amorphous phase of InGaZnO4 (3 K/ps quench), O atom (bonded to 1 In and 2 Ga; 3.04 Å from the defect) at an O vacancy (charge 0; the missing O was bonded to 3 In; nearest metals In at 1.7 Å, In at 2.1 Å, In at 2.4 Å, Ga at 2.9 Å and Ga at 3.5 Å)
functional: LAK on r²SCAN geometries
remark: such values missed their lab check; a learned potential made the glass
NQCC C_Q for ¹⁷O: 2.28 MHz